{"compound": "amorphous InGaZnO4 of low density (4.75 g/cm³)", "system": "Zn atom (bonded to 4 O; 3.52 Å from the defect) at an O vacancy holding one H (charge -1; as H on metal; the missing O was bonded to 1 In and 3 Zn; nearest metals Zn at 1.7 Å, In at 2.0 Å, Zn at 2.3 Å, Zn at 3.1 Å and Zn at 3.2 Å)", "method": "HSE06 on r²SCAN geometries", "remark": "such values missed their lab check; a learned potential made the glass; it may ionize in a larger cell; metals trap two of the electrons, and in HSE06 such forms are almost never as stable as charge +1", "C_Q(⁶⁷Zn) [MHz]": 39.1}